cubic perovskite LaAlO₃ (under biaxial strain of +2% in the (111) plane, other dimensions fixed) was studied in GW (G0W0@PBEsol), where its calculated smallest direct gap equals 4.868 eV. Experimentally, unstrained LaAlO3 (perovskite, R-3c) has a band gap of 5.6 eV. Within HSEsol, tetragonal TiSi₂C₃ (I-4m2) (-2% (001) biaxial strain) is found to have a calculated smallest direct gap of 1.603 eV.